At the RPBE level, the (112) surface of MnCo2Ga4 [P4/mmm] shows an adsorption energy of N by RPBE of 0.12 eV.
At the RPBE level, the (0001) surface of Hf2InC MAX phase [P63/mmc] shows an adsorption energy of N by RPBE of -2.41 eV.
According to RPBE, the (1 1 2) intermetallic MnAl3 surface [I4/mmm] has an adsorption energy of N by RPBE of -0.17 eV.
At the RPBE level, the (1 1 0) Th6Mn23-type Hf6Co23 surface shows an adsorption energy of N by RPBE of -2.30 eV.
According to RPBE, the (0001) surface of Co5Al6 [P-3m1] has an adsorption energy of N by RPBE of -0.02 eV.
At the RPBE level, the (0001) PuNi3-type YIr3 surface shows an adsorption energy of N by RPBE of -0.54 eV.
At the RPBE level, the (010) surface of Th5Ge4Se [Immm] shows an adsorption energy of N by RPBE of -0.90 eV.
According to RPBE, the (001) surface of CaNiAl4 [Pmma] has an adsorption energy of N by RPBE of -1.02 eV.
According to RPBE, the (1 0 0) intermetallic Hf4Co2In3Ga2 surface [P2/m] has an adsorption energy of N by RPBE of -1.16 eV.
According to RPBE, the (0 0 1) ThSbSe surface [P4/nmm] has an adsorption energy of N by RPBE of 0.51 eV.
At the RPBE level, the (2 0 1) Er4SiTe3 surface [Cmmm] shows an adsorption energy of N by RPBE of -0.84 eV.
According to RPBE, the (10-14) Ti2CN surface [R-3m] has an adsorption energy of N by RPBE of 0.41 eV.
According to RPBE, the (1 0 -1) surface of TiNb2C2 (titanium niobium carbide) [C2/c] has an adsorption energy of N by RPBE of -3.13 eV.
At the RPBE level, the (1 1 1) intermetallic Co7Pt surface [Fm-3m] shows an adsorption energy of N by RPBE of -0.16 eV.
According to RPBE, the (1 0 1) surface of Cr3NiP4 (chromium nickel phosphide) [Pm] has an adsorption energy of N by RPBE of -0.14 eV.
At the RPBE level, Ca8Bi5As [I-4] (remark: +0.30 eV and +0.74 eV on other faces) shows an adsorption energy of N by RPBE of 0.56 eV.
According to RPBE, the (30-2) surface of SrPt2As2 [P21/c] has an adsorption energy of N by RPBE of 1.14 eV.
According to RPBE, the (01-12) surface of Al2Ti5N3 [R-3m] has an adsorption energy of N by RPBE of -1.59 eV.
At the RPBE level, the (0 0 1) intermetallic Ti5Mn4Ag surface [P4/mmm] shows an adsorption energy of N by RPBE of -2.81 eV.
According to RPBE, the (10-10) surface of Sc3Se (scandium selenide) [P-6m2] has an adsorption energy of N by RPBE of -3.20 eV.
At the RPBE level, the (0 0 1) intermetallic BaAu surface [Pnma] (remark: relaxed again to a volume 8% larger than its try's) shows an adsorption energy of N by RPBE of 0.38 eV.
According to RPBE, the (1 1 1) intermetallic Y3Al surface [Pm-3m] (slab: large) has an adsorption energy of N by RPBE of -2.27 eV.
According to RPBE, the (1 1 0) B2 LuZn surface has an adsorption energy of N by RPBE of -1.45 eV.
At the RPBE level, TaNb5C6 (tantalum niobium carbide) [C2/m] shows an adsorption energy of N by RPBE of -0.01 eV.
At the RPBE level, the (0 0 1) intermetallic Sr4AuCd3 surface [Pmm2] shows an adsorption energy of N by RPBE of -0.13 eV.
According to RPBE, the (0001) surface of Nb4SiC3 [P63/mmc] (slab: large) has an adsorption energy of N by RPBE of -1.59 eV.
According to RPBE, the (1 0 0) intermetallic Fe4Pt surface [I4/m] has an adsorption energy of N by RPBE of -0.56 eV.
At the RPBE level, the (0 1 1) surface of Sc3Fe4Ge4 (scandium iron germanide) [Immm] (slab: large) shows an adsorption energy of N by RPBE of -0.33 eV.
At the RPBE level, SrCu4Si (strontium copper silicide) [Cmmm] (remark: +0.25 eV and +0.23 eV on other faces) shows an adsorption energy of N by RPBE of -0.16 eV.
According to RPBE, the (1 0 0) surface of Nb4CoSi (niobium cobalt silicide) [P4/mcc] (slab: large) has an adsorption energy of N by RPBE of -2.65 eV.
At the RPBE level, Sc6SiS5 [C2/m] shows an adsorption energy of N by RPBE of -0.43 eV.
At the RPBE level, the (1 0 0) surface of Tb4GaS3 (terbium gallium sulfide) [Pm-3m] shows an adsorption energy of N by RPBE of 0.13 eV.